splitting off of C from adsorbed CNH, leaving adsorbed NH, on Si-terminated tetragonal WSi2(112) / rev-vdW-DF2 (remark: not checked against measurements; the surface itself rearranges) / reaction energy at infinite separation of the adsorbed species -0.34 eV
aqueous [Sc(OH)4(H2O)2]⁻, distorted octahedral, singlet / B3LYP-D4/C-PCM with no outer waters / minimum Sc–OH bond distance 2.001 angstrom / longest Sc–O(hydroxo) distance 2.085 angstrom / distance from Sc to the nearest coordinated water oxygen 2.426 angstrom / greatest scandium–oxygen bond length to an aqua ligand 2.435 angstrom
solution-phase reaction SiF(OSiH3)3 + H2SO4 → SiF(OSiH3)2(OS(O)2(OH)) + SiH3(OH) (solvent: water), 1 M undissociated species in pure water, implicit solvent only / DLPNO-CCSD(T)/CBS//B3LYP-D4 plus ωB97M-V/SMD solvation (remark: checked against only a few measurements) / change in Gibbs energy on reaction at 25 °C 32.9 kJ/mol
interstitial H near the interface of SiO2 on Si0.75Ge0.25(001) strained to Si, 6.8 Å into the Si0.75Ge0.25 from interface 2, bonded to 1 Ge + 1 Si at charge +1, bonded to 1 Si at charge -1 / TASK (remark: one site in one model; a metastable level in HSE06; its depth differs with its charge; the same calculation in HSE06 missed its lab check) / energy of the 0/-1 transition level relative to the valence-band edge of Si0.75Ge0.25 0.25 eV
adsorbate cyclo[C(CCH3)CCHCHCH] on a NiAl(110) slab with Al and Ni both in the terminating layer / optB88-vdW//rev-vdW-DF2 (remark: the same calculation in rev-vdW-DF2 missed its lab check) / ΔE_form (ref. CH4(g) and H2(g)) 8.04 eV
scission by HF(aq) with CH3COOH(aq) of the Si–N bond in the Si(NHSiH3)2F-NHSiH3 cluster model of SiN_x, 3 additional explicit water molecules, 1 M preassociated etchant, associative pathway / LC-ωPBE-D3(BJ)/SMD//B3LYP-D4 (remark: this method missed its lab check) / product-complex free energy at 25 °C, referenced to the free reactants -32.6 kJ/mol
reactant complex of the gas-phase insertion Si(CH3)3(N(CH3)2) + SiH2 → CH3N(CH3)Si(CH3)2SiH2CH3, S = 0 / PBE0-D3(BJ)//ωB97X-D3(BJ) (remark: not checked against measurements) / H_rel (298 K, separated reactants as zero) -141.3 kJ/mol
2H polytype of WS2 (P63/mmc) with nitrogen replacing 6.25% of the sulfur (2.3×10²¹ dopant atoms per cm³), bulk layered host at its undoped r2SCAN+rVV10 lattice constants, regularly spaced neutral dopants, without spin-orbit effects / LAK on r2SCAN+rVV10 geometries (remark: not checked against measurements; its carriers are neither clearly free nor bound) / energy of the conduction valley at 0.25 of the way from K to H relative to the band edge (undoped host) 0.164 eV / change on doping in the energy of the conduction valley at 0.25 of the way from K to H relative to the band edge -0.254 eV
hydroxylated m-HfO2(-111) with terminal and bridging OH coverages of 2.3 and 2.3 nm⁻², O atom (in C9H24HfN3O3; bonded to H and O; donating an H bond to O) of the adsorbed product of the step O-Hf(NEtMe)3* + O3 → O-Hf(NEtMe)2(NMeCHMe-OOOH)* (earlier: Hf(NEtMe)4 binds at O-H and loses NEtMe as HNEtMe), surface coverage 0.76 nm⁻² / HSE06 ΔSCF on r2SCAN+rVV10 geometries (remark: not checked against measurements; the product may have lower forms; less sure, as electrons probably drifted into a level that the hole pulls down) / O 1s BE shift (reference: O attached to O in O3 vapor) -2.43 eV
CH2C(CH)CCH* → CH2C(C)CCH* + H* on Ru/Si-terminated RuSi(110) with the CsCl structure / r2SCAN+rVV10//rev-vdW-DF2 (remark: not checked against measurements) / reaction energy at infinite separation of the adsorbed species 0.69 eV
gas-phase complex formed between PtCl2(CO)2 and (CH3)3CNH2 before protolysis releases HCl and leaves Pt((CH3)3CNH)Cl(CO)2, S = 0 / PW6B95-D3(BJ)//ωB97X-D3(BJ) (remark: not checked against measurements) / H_rel (298 K, separated reactants as zero) -30.3 kJ/mol
a-Si3N4 (NH2 areal density = 4.3 nm⁻², NH areal density = 4.3 nm⁻²), etch step (*N)2(*NH)Si(NH2) + HF(g) → (*N)2(*NH)SiF + NH3(g) (HF replacing NH2, with a neighbouring group of the surface as the proton's relay), initial d(Si-N) = 1.71, 1.71, 1.81, 1.85 Å at the reacting Si, 1.71 Å bond broken, cell area 1.16 nm² / r2SCAN+rVV10 (remark: one patch of a glass that a learned potential made; one site of one small amorphous model; other bonds change too; the surface is metastable, as it has a lower form) / zero-point correction to the activation barrier (from an intermediate) -0.05 eV / zero-point correction to the barrier measured from the separated reactants 0.13 eV